First-principles data

crystal & space group & case & theory & remark & result \\
\hline
o-HfO2 & Pca21 & Lu dopant on a Hf site, charge +1, spin 1, about C1 symmetry, nucleus: O with 2 Hf at 2.02 to 2.13 Å and 1 Lu at 2.39 Å, 2.96 Å from the atom with the most spin & HSE06 & a lower, rearranged state exists; the electron may be partly the host's own & ¹⁷O principal hyperfine coupling constant (smallest in magnitude) 9.72 MHz; principal component of A(¹⁷O) with the second-largest magnitude 11.3 MHz; principal component of A(¹⁷O) with the largest absolute value -84.4 MHz; core-polarization contribution to the ¹⁷O isotropic hyperfine coupling constant 27.5 MHz \\
Si DB with N_2O backbonding near the Si2N2O/Si(001) interface & - & 3.4 Å into the amorphous Si2N2O from interface 2, total charge 0, reaction: Si• + HF → Si-F + H & HSE06 & one path at one site in one model; the released atom ends up bonded, not free; an end point may not be fully relaxed; more than one step, with one saddle converged; the path dips below its start; the reactants have a lower arrangement; not checked against measurements & forward barrier height 1.16 eV \\
diamond cubic Si & - & pair made of substitutional Bi and substitutional Te, spin-polarized, total moment 0 μB at charge state +3 and 1 μB at charge state +2 & HSE06 + one-dimensional multiphonon theory & one charge is never the lowest (negative U); the pair isn't bound at some charges; such values missed their lab check badly, and real capture can be far faster & σ_p (direct multiphonon, 300 K, q = +2) 6.8e-18 cm²; σ_p (direct multiphonon, 150 K, q = +2) 1.4e-18 cm²; σ_p (direct multiphonon, 450 K, q = +2) 1.3e-17 cm²; nonradiative hole capture coefficient at room temperature, direct multiphonon emission, for a centre initially in charge state +2 1e-10 cm³/s; thermal activation energy of σ_p near 300 K, hole capture by the defect in charge state +2 0.05 eV \\
surface decomposition of AlHI* to AlH* + I* on the Al termination of NiAl(100) & - & - & optB88-vdW//rev-vdW-DF2 & the same calculation in rev-vdW-DF2 missed its lab check & activation energy (E_a) relative to the adsorbed reactant state 0.15 eV \\
cleavage by HF2⁻ with NH4⁺ of the Si–O bond of Si(NH2)3–OSiH3, a silicon oxynitride cluster, in aqueous medium & - & 3 extra explicit H2O, [preassociated etchant] = 1 M, associative mechanism & r2SCAN-D4/SMD//B3LYP-D4 & this method missed its lab check; probably overstates the barrier, as another protonated group would leave first & free energy of activation ΔG_act (25 °C, max. rise from reactants or any prior minimum, even off-path) 96.4 kJ/mol; log₁₀(k_TST/s⁻¹) per bond (25 °C, [preassociated etchant] = 1 M) -4.1 \\
Zr(C2H5)Cl3 + Zn(C2H5)2 → Zr(C2H5)2Cl2 + Zn(C2H5)Cl (gas-phase ligand exchange) & - & - & ωB97M-V//ωB97X-D3(BJ) & not checked against measurements & ΔH_r(T = 298 K) 32.4 kJ/mol; molar Gibbs energy change on reaction at 100 °C and a pressure of 1 bar 37.2 kJ/mol; molar Gibbs energy change on reaction at 200 °C and a pressure of 1 bar 38.1 kJ/mol; molar Gibbs energy change on reaction at 300 °C and a pressure of 1 bar 38.8 kJ/mol; molar Gibbs energy change on reaction at 400 °C and a pressure of 1 bar 39.5 kJ/mol \\
MoP & P-6m2 & cleavage on the (0001) plane, WC-type structure, cut between atomic planes 1.59 Å apart, with P outermost on one side and Mo on the other, reconstructed in a cell of 6.47 × 6.47 Å at 60° & r2SCAN & not checked against measurements & relaxed work of separation W_sep for the lowest-energy structure found with r2SCAN (both surfaces combined) 4.95 J/m2 \\
*HCOOH → *HCOO + *H on CO*-precovered Ru(0001), 5.9 CO* nm⁻² & - & slab area 1.02 × 10⁻¹⁴ cm² per cell & rev-vdW-DF2 & this method missed its lab check on clean surfaces' barriers; any barrier to entering the layer is left out & E_a,app (from the gas-phase reactant) -0.59 eV \\
wurtzite GaN & P63mc & B on Ga's site next to Li on Ga's site, charge -1, C1 symmetry, local vibrational mode: the 6th highest of 9, in a phonon gap & r2SCAN & - & squared amplitude of the normalised mass-weighted eigenvector on one N atom at a distance of 1.60 Å from the defect B 0.24; mode kinetic energy fraction on the defect B 0.23; squared amplitude of the normalised mass-weighted eigenvector on one N atom at a distance of 1.67 Å from the defect B 0.12; squared amplitude of the normalised mass-weighted eigenvector on one N atom at a distance of 1.65 Å from the defect B 0.12; squared amplitude of the normalised mass-weighted eigenvector on one N atom at a distance of 1.66 Å from the defect B 0.09; angle between the c axis and the displacement of the defect B atom 50 deg \\
gas-phase reaction [Sr(OMe)2]2 → 2 Sr(OMe)2 & - & - & a collision-limit estimate on ωB97M-V//PBE0-D3(BJ) & not checked against measurements & upper bound on log10(k∞/s⁻¹) at 300 °C -2.0; upper bound on log10(k∞/s⁻¹) at 400 °C 1.2 \\
a-La2O3 & - & reaction La-O + NH3 → La-NH2 + H-O of one molecule with one La-O bond, one reaction site selected for a low transition state, bond length 2.55 Å, 6 O on the attacked La, 4 La on the leaving O, angles to that bond at O of 89°, 94° and 122° & r2SCAN on r2SCAN+rVV10 geometries & not checked against measurements; a learned potential made the glass; other bonds change too; the search is unsure in glasses with a metal & energy of the unreacted molecule adjacent to the bond vs. the isolated molecule and guest-free glass 0.16 eV \\
(2×1)-reconstructed Ge(100) surface with each dimer atom capped by a single H & - & etch step (*Ge)2(*GeH)Ge(NH2) + HCl(g) → (*Ge)2GeCl(NH2) + *GeH2 (HCl breaking the Ge-Ge dimer bond), simulation box with 1.28 nm² in-plane area & r2SCAN+rVV10 & not checked against measurements & product energy relative to the separated reactants -0.71 eV \\
O_i point defect near the interface of a-HfO2 on a-Al2O3 & - & 5.8 Å from interface 1 in a-HfO2, coordinated by 3 Hf and 1 O in the +2 charge state and by 4 Hf in the -2 charge state & HSE06 & one site in one model; a metastable level; the glass itself may hold the carrier; includes a wider rearrangement of the stack; the defect moves or rebonds away from this site; not converged with the cell's size; its depth differs with its charge; this method missed its lab check; includes rebonding & vertical charge transition level above the VBM of amorphous HfO2 (charge -1 → -2) 2.57 eV; E_relax after vertical transition (-1 → -2) 1.63 eV; ΔQ (-1/-2) 7.1 amu^½ Å \\
dissociation of adsorbed N2O into adsorbed N2 and O on Ir(111) with 1.9 preadsorbed Cp ligands per nm² & - & slab area 1.61 × 10⁻¹⁴ cm² per cell & RPBE//rev-vdW-DF2 & the layer rearranges into a lower form than its reference; the layer has a lower arrangement that the search missed; counts from the reactant's rearranged layer; the top may be too high, as its layer is in a higher form than the reactant's; the reactant is unbound in this method, so this means little & activation energy (E_a) relative to the adsorbed reactant state 0.01 eV \\
monoclinic ZrO2 & P21/c & pair made of a C dopant on an O site and a Ge dopant on a Zr site, charge -1, spin 1/2, on the O site with 4 Zr at a mean 2.21 Å, about C1 symmetry, nucleus: O with 3 Zr at 2.04 to 2.15 Å, 2.71 Å from the atom with the most spin & HSE06 & this charge is never the stable one & p-orbital spin population in the atom's PAW sphere 0.011 electrons \\
nitrogen incorporated in place of oxygen in an amorphous In-Ga-O network (In-to-Ga ratio of 1 to 5) & - & mean over sites, Fermi level at the conduction band minimum, against ½N2 and ½O2 & HSE06 (relaxed in HSE06) & a learned potential made the glass; not checked against measurements, and a related check on crystals missed & E_f (q = +1) 5.88 eV; E_f (q = 0) 4.57 eV; E_f (q = -1) 3.41 eV \\
Hf0.5Zr0.5O2, tetragonal, S.G. P42/nmc, cation sites 3.12% Ba and 6.25% Ta & - & zero stress, one Zr15Hf14Ta2BaO64 special quasirandom structure (SQS) & HSE06 on r2SCAN+rVV10 geometries & not checked against measurements; the tetragonal cell is distorted, and is tetragonal only on average & computed band gap (counting any defect levels) 5.4 eV \\
*NH3 → *NH2 + *H on CH2CHCHCH2*-precovered Mo(110), 1.8 CH2CHCHCH2* nm⁻² & - & slab area 1.12 × 10⁻¹⁴ cm² per cell & rev-vdW-DF2 & this method missed its lab check on clean surfaces' barriers; the layer has a lower arrangement that the search missed & activation energy (E_a) relative to the adsorbed reactant state 0.74 eV; reverse reaction barrier with respect to separately adsorbed products 1.87 eV; ΔE_a,app (covered − clean), with gas-phase reference states 0.12 eV \\
aqueous [VO(C2HO4)(C2H2O4)(OH)(H2O)2]⁺ & - & octahedral, singlet, ligand bound by 2 carboxyl O, protonated at carboxyl O ×3; ligand, in any protonation state: oxalate & B3LYP-D4/C-PCM with 12 explicit outer waters & a species often fell apart among outer waters & mean length of the V–O bonds to the ligand's carboxyl donors 2.153 Å; mean V–oxo bond distance 1.559 Å; mean V–OH bond distance 1.748 Å; d_avg(V–OH₂) 2.019 Å; number of solute–H···OH₂ hydrogen bonds to the outer waters 7; H-bond count with outer waters (solute as acceptor) 5 \\
InGaZnO4 (space group R3m) with 4% Hf substitution on the Zn sublattice (4.9×10²⁰ cm⁻³) & - & Ga and Zn on separate crystal planes, periodically arranged neutral dopants, cell fixed to the undoped r2SCAN one, spin-orbit interaction omitted & LAK on r2SCAN geometries & not checked against measurements & relative band velocity at E_F (doped/undoped, with the dopant-array band-folding correction) 1; spectral weight of the unfolded band at the Fermi surface 98 %; contribution of hafnium orbitals to the band on the Fermi surface (FS) 0.3 %; percentage contribution of the replaced atom to the undoped band at the Fermi level 0.3 % \\
a-InGaZnO (In:Ga:Zn = 2:1:3) with one O atom replaced by F & - & O site originally coordinated by two Zn at 1.98 and 2.02 Å and two In at 2.07 and 2.23 Å & DD-PBE0 & a learned potential made the glass; not checked against measurements; one site in one model & Fermi level, counted upwards from the conduction band minimum, at which the ion takes two electrons and parts into a neutral O vacancy and a distant ion (charge +1) 0.00 eV \\
CHCCH adsorbed on the Al/Ru-terminated RuAl(110) surface & - & - & rev-vdW-DF2 & - & net Bader charge of the adsorbate -1.30 e; ΔΦ upon adsorption (1 adsorbate per 1.01 nm²) -0.24 eV; top harmonic vibrational frequency of the adsorbed species 2983 1/cm \\
4H-SiC & P63mc & N on C's site next to O on C's site, 4H polytype, charge -1, C1 symmetry, local vibrational mode: the 2nd highest of 2, in a phonon gap & r2SCAN & - & kinetic energy fraction of the mode localized on a Si neighbor at 1.66 Å from the defect O 0.14; mode kinetic energy fraction on the defect O 0.13; squared amplitude of the normalized mass-weighted eigenvector on a C atom close to the defect 0.12; kinetic energy fraction of the mode localized on a Si neighbor at 1.65 Å from the defect O 0.11; kinetic energy fraction of the mode localized on a Si neighbor at 1.79 Å from the defect N 0.04; mode kinetic energy fraction on the defect N 0.04 \\
amorphous Ga-Zn oxide (Ga:Zn = 1:1) & - & O atom (bonded to 2 Ga and 1 Zn at 1.85 to 1.92 Å), defect-free, quenched sample 4 & HSE06 on r2SCAN geometries & such values missed their lab check; a learned potential made the glass & ¹⁷O quadrupolar coupling constant C_Q 6.11 MHz \\
hydroxylated anatase TiO2 (001) facet with 4.7 singly coordinated OH groups per nm² & - & surface Ti atom (bonded to 5 O, and to O of the adsorbate; 1.5 Å below the adsorbate-free surface's top heavy atom) beside the adsorbed product of the step O-Ti(OtBu)3* + H2O → O-Ti(OH)(OtBu)2* + tBuOH (earlier: Ti(OtBu)4 binds at O-H and loses OtBu as tBuOH), θ = 0.78 nm⁻² & r2SCAN ΔSCF on r2SCAN+rVV10 geometries & its lab check passed, but had no case like this; the real surface's full reconstruction is left out; the product may have lower forms; less sure for a transition metal in a compound & titanium 2p3/2 core-electron binding energy shift (ΔCEBE) from the same level in the substrate -0.10 eV; initial-state part of BE(Ti 2p3/2) − BE(substrate Ti 2p3/2) -0.16 eV; core-hole screening contribution to the Ti 2p3/2 BE shift relative to the substrate signal 0.06 eV \\
wurtzite ZnO & - & pair made of a Na dopant on a Zn site and a S dopant on an O site, q = +3, point group C1, approximately Cs & r2SCAN & further local modes may be missing & average S–O bond length over 2 bonds to the defect S 1.628 Å; total spin moment m_spin 0 μ_B \\
α-cristobalite SiO2(101) with a single-silanol surface concentration of 4.9 × 10¹⁴ cm⁻² & - & reaction O-SiH2(NHtBu)* + MeOH → O-SiH2(OMe)* + tBuNH2 (co-reactant's ligand exchange; following O-H* + SiH2(NHtBu)2 → O-SiH2(NHtBu)* + tBuNH2; the grafted Si is bonded to one O of the surface), simulation box cross-sectional area: 1.63 nm2 & HSE06-D3(BJ)//r2SCAN+rVV10 with a ωB97M-V cluster correction & r2SCAN+rVV10 missed its lab check on barriers; a higher saddle may lie on the way; the by-product is still bonded; the saddle covers only part of the step & reverse barrier from the adsorbed products 0.21 eV \\
the aqueous cleavage of the In-As bond of In(OH)2(H2O)-AsH2 (a cluster model of InAs) by OH⁻ & - & no further explicit waters, etchant at 1 mol/L, hydrolysis & ωB97M-V/SMD//B3LYP-D4 & this method missed its lab check; the metal has fewer neighbors than in many solids, so may react far more easily than its film; the metal may hold too few waters; with so few waters the barrier may be far off; ωB97M-V's barriers on metals are below measured ones & ΔG‡ at 25 °C (maximum rise in G from the reactants or any prior minimum) 104.8 kJ/mol; log₁₀(k_TST/s⁻¹) per bond (25 °C, [etchant] = 1 M) -5.6 \\
amorphous Ga2O3 & - & O atom (bonded to 3 Ga at 1.85 to 2.03 Å), quenched structure 7, no defects & HSE06 on r2SCAN geometries & such values missed their lab check; a learned potential made the glass & ¹⁷O quadrupolar coupling constant C_Q 6.12 MHz \\
Al(111) (clean) & - & band of the rock of CH3 bonded to Al (2 modes per cell) at the reacting site after the step SiMe3* → SiMe2* + Me* (earlier: SiMe3(NMe2) dissociates at its bond to NMe2), computational cell 1.1 nm² in area & r2SCAN+rVV10 & the product may have lower forms & contribution of the assigned motion to the band 76 % \\
short-circuited Ir(111)/Hf0.5Zr0.5O2(111)/Ir(111) capacitor with the film in the ferroelectric Pca2_1 phase & - & 6 cation planes thick, ordered alloy, fcc Ir strained to fit the film, abrupt single-domain model, polarization counted from cubic fluorite, with 1/2 H added for each outermost cation at its top interface, polarized away from the top interface & PBEsol on r2SCAN+rVV10 geometries & the same calculation in HSE06 missed its lab check & n-type Schottky barrier with polarisation pointing away from the interface 1.87 eV; n-type Schottky barrier with polarisation pointing towards the interface 1.97 eV; hole barrier height for polarization directed away from the interface 2.13 eV; hole barrier height for polarization directed toward the interface 2.04 eV \\
substitutional B on a threefold-coordinated Ge site with three Ge neighbors near the HfO2/Ge(001) interface & - & d = 0.6 Å into Ge, interface 2: lower Ge(001)/HfO2 & r2SCAN & one site in one model; one charge is only metastable; the same calculation in HSE06 missed its lab check & thermodynamic charge-state transition energy (0/-1) from the top of the germanium valence band 0.32 eV \\